First-principles data

We ran DFT (r2SCAN) on a (0 0 1)-oriented TaNiP₂ surface (Pnma) (spin polarisation off) and found that its surface energy per unit area is 1.52 J/m^2. When a (1 1 0)-oriented Pd₁₆B₃ surface (C2/c) is calculated with RPBE, the surface energy per unit area is 1.28 J/m^2. We ran DFT (r2SCAN) on the (20-1) surface of NpRuGa2 (P21/m) and found that its surface energy per unit area is 1.38 J/m^2. When a (101̄1)-oriented Ti₂HgN surface (P6₃/mmc) is calculated with DFT (r2SCAN), the surface energy per unit area is 1.80 J/m^2. We ran r2SCAN+rVV10 on a (0 1 1)-oriented C₄P₂F₁₂ surface (P2₁/c) and found that its surface energy per unit area is 0.09 J/m^2. We ran DFT (r2SCAN) on a (0 4 1)-oriented Sc₆IrAg₅ surface (Cmmm) and found that its surface energy per unit area is 1.26 J/m^2. When the (100) surface of Cu2ZrTe3 (C2/m) is calculated with DFT-PBEsol, the surface energy per unit area is 0.31 J/m^2. When the (10-11) surface of BaCuP (P63/mmc) is calculated with DFT (r2SCAN), the surface energy per unit area is 0.69 J/m^2. We ran RPBE on the (123) surface of Ru5PtGa6 (Immm) and found that its surface energy per unit area is 1.43 J/m^2. When the (331) surface of Y2CdIn (Fm-3m) is calculated with DFT (r2SCAN), the surface energy per unit area is 1.11 J/m^2. When a (1 0 0)-oriented Ta₄NiAl surface (P4/mcc) (spin polarisation off) is calculated with DFT (r2SCAN), the surface energy per unit area is 2.87 J/m^2. When the (301) surface of Ca4Ta6O19 (I23) is calculated with DFT (r2SCAN), the surface energy per unit area is 1.05 J/m^2. We ran DFT (r2SCAN) on the (113) surface of Co6AlSi (P4/mmm) and found that its surface energy per unit area is 2.38 J/m^2. When a (0 4 1)-oriented La₃Pd₃Al surface (Cmcm) is calculated with DFT (r2SCAN), the surface energy per unit area is 1.01 J/m^2. We ran DFT (r2SCAN) on the (221) surface of K2Zn3O4 (C2/c) and found that its surface energy per unit area is 0.64 J/m^2. We ran DFT (r2SCAN) on a (3 3 1)-oriented Au₇Sb surface (Fm3̄m) and found that its surface energy per unit area is 0.58 J/m^2. We ran DFT (r2SCAN) on a (022̄1)-oriented γ2-Mn₅Al₈ surface and found that its surface energy per unit area is 1.53 J/m^2. We ran DFT (r2SCAN) on the (10-1) surface of Sr5CaO6 (C2/m) and found that its surface energy per unit area is 0.63 J/m^2. We ran r2SCAN+rVV10 on a (1 1 0)-oriented ordered MgSnSb₁.₅P₀.₅ surface (C2) (remark: may be polar) and found that its surface energy per unit area is 0.71 J/m^2. When the (1 1 2) facet of NbAs (niobium arsenide) (I4₁md) is calculated with DFT-PBEsol, the surface energy per unit area is 2.09 J/m^2. When the (121) surface of MnRh4 (I4/m) is calculated with DFT (r2SCAN), the surface energy per unit area is 2.06 J/m^2. When a (1 0 0)-oriented zinc-blende gallium bismuthide surface is calculated with DFT (r2SCAN), the surface energy per unit area is 0.52 J/m^2. We ran DFT (r2SCAN) on a (112̄0)-oriented HfSe surface (P6̄m2) and found that its surface energy per unit area is 1.61 J/m^2. We ran DFT (r2SCAN) on the (101) surface of LaIrSi3 (I4mm) and found that its surface energy per unit area is 1.44 J/m^2.